Computed values

compound & space group & system & method & remark & result \\
\hline
beta-CuPd & - & gold substitutional on palladium (Au$_{Pd}$), 1/16 substitution & hybrid DFT (HSE06) & - & substitution energy -0.08 eV \\
H$_5$La$_2$ (110) & I4$_1$/amd & 5.8-Å-thick slab & DFT-LDA & doubtful: it includes the strain energy of another functional's geometry & surface energy γ 1.02 J m-2 \\
Cl$_3$MoO & P2$_1$/c & niobium substitutional on molybdenum (Nb$_{Mo}$), 1/8 substitution & rVV10 & - & total magnetization of the cell 7 μB; highest spin moment of any atom 0.443 μB \\
FeSi$_2$ & P4/mmm & arsenic substitutional on silicon (As$_{Si}$), 1/16 substitution & hybrid DFT (HSE06) & - & spin polarization P close to the Fermi level -12.41 %; highest spin moment of any atom 1.333 μB \\
Ag$_3$Br$_2$Cl$_2$ & P$\bar{1}$ & - & r²SCAN+SOC & - & DOS within ~0.2 eV of E$_F$ 0.302 states/eV per atom \\
Al$_7$As$_4$InP$_4$ & Pm & - & hybrid DFT (HSE06) & - & calculated largest gap near E$_F$ 2.343 eV; calculated occupied-unoccupied gap 2.343 eV \\
BaIrO$_6$Sc & P312 & neutral lithium interstitial (Li$_{i}$), relative to the pure elements, supercell of 27 atoms & DFT (PBEsol) & doubtful & defect formation energy -3.10 eV \\
Cd$_3$O$_7$Zn$_4$ & Cm & neutral cadmium-on-zinc antisite (Cd$_{Zn}$) (site 1 of 4), 28-site supercell & hybrid DFT (HSE06) & - & calculated largest gap near E$_F$ 1.508 eV; calculated occupied-unoccupied gap 1.508 eV \\